Computed values

Task: estimate the r2SCAN on r2SCAN+rVV10 geometries result for a free-standing ZrO2 slab (parent phase: tetragonal P42/nmc, orientation: (100), cation layers: 8) (indices referred to a 3.6 × 3.6 × 5.2 Å cell, 1 × (2 N substituting for 3 O) per 37 Å² surface cell on each side) (remark: not checked against measurements; it may have no barrier to the lower form; rough, as the bare film leaves this phase; only metastable).
Answer: energy change from the bare film (per 3 O replaced by 2 N, taking up NH3 and giving off H2O, negative if favorable) 4.966 eV

Task: estimate the LDA on r2SCAN+rVV10 geometries result for a polar o-phase (Pca21) HfO2 (001) film with 6 layers of metal ions and vacuum on both sides (2 × (2 F in place of one O) on each side of the 26 Å² cell, polar c-axis, sides named by the as-cut polarization direction) (remark: not checked against measurements; the film left that phase as it relaxed, and what it became depends on the search; rough, as the bare film leaves this phase).
Answer: energy change from the bare film (per O replaced by 2 F, taking up HF and giving off H2O, negative if favorable) -2.783 eV